| compound | symmetry | case | method | result | lab value |
|---|---|---|---|---|---|
| HfTeSe2S2 | P-1 | - | LDA | average volume per atom 24 Å³/atom | - |
| Zr2VW | R-3m | - | MACE-MPA-0 (machine-learned potential) | C44 35.25 GPa; maximum zone-centre vibrational frequency of the computational cell 150.8 cm^-1; isotropic Poisson ratio (VRH) 0.387; longitudinal sound speed in the polycrystalline material 4.243 km s⁻¹; polycrystalline shear wave velocity 1.825 km s⁻¹; elastic Debye temperature θD 231.3 K | - |
| iridium (Ir) | - | +1.6% biaxial strain in the (111) plane, other dimensions held | r2SCAN | resistivity ρ at 300 K 6 μΩ·cm | unstrained Ir (Fm-3m): resistivity 4.71 μΩ cm (wrought metal) |
| Br₆GeK₂Pb | R3, #146 | - | r2SCAN | formation energy from the elements -1.4 eV/atom | - |